{"compound": "the reaction SiH4* → SiH3* + H* on Ru(0001) precovered with 6.9 Cl per nm²", "system": "1.02 nm² cell", "method": "harmonic transition-state theory on RPBE//rev-vdW-DF2", "remark": "any barrier to entering the layer is left out", "log10 of the unblocked reaction probability per gas-surface encounter at 300 °C (no blocking by the layer)": -4.4}
{"compound": "ordered Hf₀.₅Zr₀.₅O₂", "space_group": "Pc, monoclinic", "system": "Sr_{Hf}-C_{O} complex, polar orthorhombic phase, Hf and Zr in alternate (001) planes, charge 0, at a 3-fold site of O, C1 symmetry, local vibrational mode: the only one", "method": "r2SCAN", "remark": "the structure may be metastable in r2SCAN", "mode kinetic energy fraction on the defect C": 0.80, "fractional contribution to the mode's kinetic energy from the larger contributor of 2 oxygen atoms 1.50 Å from the defect's carbon": 0.08, "fractional contribution to the mode's kinetic energy from the smaller contributor of 2 oxygen atoms 1.50 Å from the defect's carbon": 0.07}
{"compound": "monoclinic Ga₂O₃", "system": "Li_{Ga}-Fe_{Ga} complex, charge 0, spin 5/2, on the Ga site with 4 O at a mean 1.84 Å and the Ga site with 6 O at a mean 2.00 Å, about C1 symmetry, nucleus: O with 1 Li at 2.00 Å and 2 Ga at 2.01 to 2.02 Å, 4.3 Å from the atom with the most spin", "method": "r2SCAN on HSE06 geometries", "C_Q(¹⁷O) [MHz]": -13.3, "net spin within the atom's Voronoi cell [electrons]": 0.850}
{"compound": "Ni_i in amorphous La₂Hf₂O₇", "system": "total charge 0, sample mean over the set of cells", "method": "DD-PBE0 on r2SCAN geometries", "remark": "not checked against measurements; a learned potential made the glass; an electronic state is unsure", "overall barrier to travel 10 Å from the most stable position [eV]": 1.61}
{"compound": "clean Si(001)-2×1 whose outermost atomic layer is Ge", "system": "neutral N atom on Si's site, 2.36 nm² surface cell", "method": "rev-vdW-DF2//r2SCAN+rVV10", "remark": "r2SCAN+rVV10 missed its lab check; includes a rearrangement of the surface", "energy change on moving the atom from the ninth to the second layer [eV]": -1.13, "segregation energy to the 3rd atomic layer from the 9th, between the dimer rows (negative = energetically favored) [eV]": -0.13, "ΔE_seg (L9 → L3, sub-dimer-row site), <0 favourable [eV]": -1.21, "energy of the atom in the fourth layer between the dimer rows relative to the ninth layer [eV]": -0.14, "segregation energy from the ninth to the fourth atomic layer (under a dimer row), negative if favourable [eV]": -1.09, "segregation energy to the 6th atomic layer from the 9th (negative = energetically favored) [eV]": -0.06}
{"compound": "monoclinic ZrO₂", "space_group": "P2₁/c, monoclinic", "system": "Y_{Zr}-Ti_{Zr} complex, charge -1, atom: Y with 7 O at 2.17 to 2.36 Å, part of the defect", "method": "r2SCAN ΔSCF", "remark": "such values missed their lab check, which had only other elements", "Y 3d core-level shift with respect to Y_Zr in the -1 charge state [eV]": 0.20, "initial-state term of ΔE_B(Y 3d) (reference: Y on the Zr site, defect charge -1) [eV]": 0.21, "final-state component of the Y 3d CLS (vs. Y_Zr with q = -1) [eV]": -0.01}
{"compound": "β-Si₃N₄", "system": "Oᵢ-O_{N} complex, at the N site with 3 Si neighbors (average distance 1.74 Å), spin moment 1 μB in the -2 charge state and 0 μB in the -3 charge state", "method": "DD-r2SCAN", "remark": "one charge is never the lowest (negative U)", "(2-/3-) level relative to the valence band maximum [eV]": 5.35, "(2-/3-) level's depth below the conduction band minimum [eV]": 1.60}
{"compound": "formation of Al* and F* from AlF* on a NiAl(100) slab with Al termination", "method": "harmonic transition-state theory on RPBE//rev-vdW-DF2", "log10(k_f/s⁻¹) at 200 °C": 4.1, "log10(k_f/s⁻¹) at 300 °C": 5.5, "log10(k_f/s⁻¹) at 400 °C": 6.6, "log10(k_rev/s⁻¹) at 300 °C, per site at unit coverages": 4.6, "log₁₀ of the surface reaction probability per collision from the gas phase at 300 °C": 0.0}
{"compound": "slab model of the orthorhombic Pca21 ZrO₂ (010) surface (free-standing, 6 cation layers)", "system": "polar c axis, 2×1 surface cell (54 Å²), unpassivated, 2 Al_Zr + 1 V_O per cell, Al in the surface cation layer", "method": "one-shot HSE06 on r2SCAN+rVV10 orbitals and geometries", "remark": "the same calculation in r2SCAN+rVV10 missed its lab check; the doped film is only metastable with the dopants in the middle; includes a rearrangement of a face with the dopants in the middle", "energy change on moving Al from the slab center to the given site (negative if downhill) [eV per Al]": -0.443}
{"compound": "glassy Ta₃N₅", "system": "reaction Ta-N + HCl → Ta-Cl + H-N of one molecule with one Ta-N bond, for a single typical 2.04 Å bond, target Ta 5-fold coordinated by N, leaving N 4-fold by Ta at 97°, 98° and 140° to the bond", "method": "PBE0-D3(BJ) on r2SCAN+rVV10 geometries", "remark": "the same calculation in r2SCAN+rVV10 missed its lab check on reaction energies; a learned potential made the glass; other bonds change too; the search is unsure in glasses with a metal; the molecule splits at another bond first; the attacked bond doesn't fully break", "reaction energy ΔE referenced to the isolated molecule and the bare glass, negative if favorable [eV]": 0.82}
{"compound": "Si–N bond cleavage in Si(CH₂SiH₃)(OH)₂-NHSiH₃ (SiCN cluster model) by HF₂⁻ and NH₄⁺ in aqueous solution", "system": "associative route in 1 M pre-associated etchant with 3 extra explicit solvent waters", "method": "LC-ωPBE-D3(BJ)/SMD//B3LYP-D4", "remark": "this method missed its lab check", "Gibbs free energy of association of the separated reactants into the reactant complex at 25 °C [kJ mol⁻¹]": 13.6, "Gibbs free energy of the first transition state (Si-F bond formation) relative to the separated reactants at 25 °C [kJ mol⁻¹]": 60.5, "relative Gibbs energy of the intermediate adduct (25 °C, separated reactants taken as zero) [kJ mol⁻¹]": 9.8, "Gibbs free energy of TS2 (Si–N bond cleavage) relative to the separated reactants at 25 °C [kJ mol⁻¹]": 18.1, "ΔG of the product complex vs. separated reactants (25 °C) [kJ mol⁻¹]": -19.7}
{"compound": "gallium zinc oxide (amorphous, 2 Ga per 1 Zn)", "system": "O atom (bonded to 1 Ga and 2 Zn; 3.92 Å from the defect) at interstitial H (charge +1; as a hydroxyl; nearest metals Ga at 2.4 Å, Zn at 2.5 Å, Zn at 2.6 Å, Ga at 2.8 Å and Ga at 3.1 Å)", "method": "r2SCAN", "remark": "not checked against measurements; a learned potential made the glass; without the cell's charged background, about 0.2 eV higher per unit of positive charge; with the core hole its sign may differ", "ΔE_B(O 1s, initial state) with respect to the pristine-film O average [eV]": -0.09, "O 1s binding energy shift in the initial-state approximation, relative to the same atom without the defect [eV]": 0.25}
{"compound": "m-HfO₂", "system": "Ca_{Hf}-C_{O} complex, lowest-energy structure taken separately for each charge", "method": "HSE06", "remark": "the pair may not be bound; the supercell may bias an open shell's anisotropy; not checked against measurements", "change in defect formation energy at -1.5% volumetric strain under hydrostatic deformation, charge state -3, Fermi level at the VBM [meV]": 338, "change in defect formation energy at +1.5% volumetric strain under hydrostatic deformation, charge state -3, Fermi level at the VBM [meV]": -302, "formation energy at -2% (001) biaxial strain relative to the unstrained crystal, charge state -3, Fermi level at the valence band maximum [meV]": 796, "formation energy at +2% (001) biaxial strain relative to the unstrained crystal, charge state -3, Fermi level at the valence band maximum [meV]": -701, "ΔE_f (q = -3, E_F = E_VBM) at -1% strain under uniaxial stress along [100] [meV]": 196, "ΔE_f (q = -3, E_F = E_VBM) at +1% strain under uniaxial stress along [100] [meV]": -197}
{"compound": "substitutional Si replacing one N atom at a depth of 2.1 Å beneath the TiN(100) surface", "method": "rev-vdW-DF2", "Si height above the topmost atoms of the clean surface [Å]": -1.96, "off-site relaxation distance of silicon [Å]": 0.18, "distance between Si and the closest Ti atom [Å]": 2.25, "atoms-in-molecules (AIM) charge of silicon [e]": -0.91, "largest atomic displacement in the host lattice [Å]": 0.46}
{"compound": "non-crystalline In–Ga–Zn oxide with [In]:[Ga]:[Zn] = 1:2:1", "system": "O atom (neighbours Ga at 1.85 Å (which has 4 O), Ga at 1.95 Å (4 O), Ga at 1.97 Å (4 O); 2.09 Å from the defect) at an O vacancy (charge +2; the missing O was bonded to 2 Ga and 1 Zn; nearest metals Ga at 1.9 Å, Zn at 2.3 Å, Ga at 2.6 Å, Zn at 3.2 Å and Zn at 3.2 Å), broadening width 1 eV, energies corrected to reproduce the experimental peak in ZnO", "method": "r2SCAN with a full core hole", "remark": "not checked against measurements; a learned potential made the glass", "absolute height of the 1st of 3 peaks in the oxygen K-edge absorption spectrum [Mb]": 1.22, "σ_abs at O K-edge peak 2 of 3 [Mb]": 0.84, "O K-edge XANES intensity at the top of peak 3 of 3 (as a cross section) [Mb]": 0.59}
{"compound": "glassy SnO₂", "system": "reaction Sn-O + H2 → Sn-H + H-O of one molecule with one Sn-O bond, single site chosen for a low-energy TS and product: bond length 1.93 Å, Sn under attack bound to 5 O, departing O bound to 2 Sn with a bond angle of 128°", "method": "rev-vdW-DF2 on r2SCAN+rVV10 geometries", "remark": "not checked against measurements; a learned potential made the glass; the search is unsure in glasses with a metal", "energy of the pre-reaction complex relative to the gas-phase molecule and the bare glass [eV]": 0.50}